Compound & Symmetry & Method & Result \\
\hline
K2VO(SO4)2 & Cc, monoclinic & r²SCAN+U+rVV10 & density 2.88 g/cc; signed distance to the hull of all other phases (positive above) 25 meV per atom \\
Al2AsP & I-42d & r2SCAN & density 3.06 g/cc; signed distance to the hull of all other phases (positive above) 3 meV per atom; crystal binding energy relative to isolated atoms 4.04 eV per atom \\
Mg2Ti3 & P-3m1, trigonal & r2SCAN & density 3.35 g/cc; signed distance to the hull of all other phases (positive above) 38 meV per atom; crystal binding energy relative to isolated atoms 3.46 eV per atom; DOS at the Fermi level 0.63 per eV per atom \\
GdY3RuCl5 & P1, triclinic & r²SCAN+U & density 4.29 g/cc; signed distance to the hull of all other phases (positive above) 40 meV per atom \\
MgCoC & Pnma & r2SCAN & density 4.74 g/cc; signed distance to the hull of all other phases (positive above) 91 meV per atom; crystal binding energy relative to isolated atoms 4.59 eV per atom; DOS at the Fermi level 0.11 per eV per atom \\
PdAl2O4 & Imma, orthorhombic & r2SCAN & density 5.23 g/cc; signed distance to the hull of all other phases (positive above) 283 meV per atom; crystal binding energy relative to isolated atoms 5.48 eV per atom \\
Mn8Co16Si7B & Fm-3m, cubic & r2SCAN & density 7.71 g/cc; signed distance to the hull of all other phases (positive above) 53 meV per atom; crystal binding energy relative to isolated atoms 4.80 eV per atom; DOS at the Fermi level 0.31 per eV per atom \\
MoNi3As3 & Pmmn, orthorhombic & r²SCAN+rVV10 & density 8.53 g/cc; signed distance to the hull of all other phases (positive above) 112 meV per atom; crystal binding energy relative to isolated atoms 4.49 eV per atom; DOS at the Fermi level 0.48 per eV per atom \\
NiInC & Pm, monoclinic & r2SCAN & density 6.77 g/cc; signed distance to the hull of all other phases (positive above) 68 meV per atom; crystal binding energy relative to isolated atoms 4.97 eV per atom; DOS at the Fermi level 0.34 per eV per atom \\
TiCu4As2P2 & R-3m & r²SCAN+rVV10 & density 6.00 g/cc; crystal binding energy relative to isolated atoms 4.15 eV per atom; DOS at the Fermi level 0.219 per eV per atom \\
HfSnF8 & Cmmm, orthorhombic & r2SCAN & density 5.69 g/cc; signed distance to the hull of all other phases (positive above) 65 meV per atom; crystal binding energy relative to isolated atoms 4.95 eV per atom \\
ZrTiO3 & Ibca, orthorhombic & r²SCAN+U & density 4.98 g/cc; signed distance to the hull of all other phases (positive above) 96 meV per atom \\